Simulation summary

According to DFT-PBEsol, ordered Al0.25In0.75 (space group Pm-3m, #221) (remark: doubtful: it includes the strain energy of another functional's geometry) has an enthalpy of mixing ΔH_mix with respect to pure Fm-3m aluminum and Fm-3m indium of 111.7 meV atom⁻¹. According to DFT-PBEsol, ordered Al0.5In0.5 (space group P4/mmm, #123) (remark: doubtful: the cell and its end members may not have kept one structure) has an enthalpy of mixing ΔH_mix with respect to pure Fm-3m aluminum and Fm-3m indium of 150.9 meV atom⁻¹.